DFT results

r2SCAN ΔSCF on r2SCAN+rVV10 geometries run on AlN(0001) surface with three F atoms per four surface Al atoms, Br atom (bonded to Al of the surface; accepting an H bond from F) of reacted HBr (split into Br (on Al) and H (on F)), 1.00 nm⁻² coverage (remark: its lab check passed, but had no case like this; the slab has an unscreened polarization field; the slab's own field lowers the top's lines by roughly 0.55 eV against the substrate's; other products may be lower) finished: core-level Br 3d5/2 binding energy (from the vacuum level of the adsorbate-free surface, calibrated to one measured line) = 75.86 eV
harmonic transition-state theory on r2SCAN+rVV10//rev-vdW-DF2 run on reaction Ni(EtCp)2* → Ni(cyclo[C(CHCH3)CHCHCHCH])(EtCp)* + H* on Ni-terminated δ-Ni2Si(100) (axes b < a < c) (remark: the same calculation in rev-vdW-DF2 missed its lab check on barriers; an adsorbate's ring lies on the surface, and has nearly left its metal) finished: log10 of the backward rate constant in s⁻¹ (300 °C, per site at unit coverages) = -15.0